Computed values

With r²SCAN, we obtain for MgZnSe$_{2}$ (Pmc2$_{1}$) a computed energy gap of 2.51 eV.

With G0W0 with spin-orbit coupling, we obtain for KYNb$_{2}$Cl$_{12}$ (P4/mcc) a computed energy gap of 3.52 eV.

Calculations on Ti$_{3}$W$_{2}$N$_{6}$ (Cmmm) with r²SCAN yield a computed energy gap of 0.00 eV.

With GGA-PBEsol, we obtain for L12 Pt$_{3}$Sn a computed energy gap of 0.00 eV.

With r²SCAN, we obtain for LaNi$_{2}$In$_{2}$ (C2/m) a computed energy gap of 0.00 eV.

When Ga2Se3 (Cc) is measured, the band gap is 1.98 eV (β, 300 K, indirect, optical absorption). Calculations on beta-Ga2Se3 (Cc) with DD-r2SCANH with spin-orbit coupling yield a computed energy gap of 2.35 eV.

Calculations on Ir$_{3}$O$_{7}$ (P4$_{2}$/mnm) with r²SCAN yield a computed energy gap of 0.00 eV.

Calculations on Tl$_{3}$InTiGeO$_{10}$ (P2$_{1}$/m) with HSE yield a computed energy gap of 1.77 eV.

Calculations on CuGaGeTe4 (I-4) with r2SCAN+rVV10 yield a computed energy gap of 0.37 eV.

With HSE, we obtain for TlScSiS4 (P21) a computed energy gap of 3.15 eV.

With HSE, we obtain for RbKPdTeO$_{5}$ (Pmmn) a computed energy gap of 3.44 eV.

Calculations on Ca3AlP3 (P63/m) with r²SCAN yield a computed energy gap of 1.59 eV.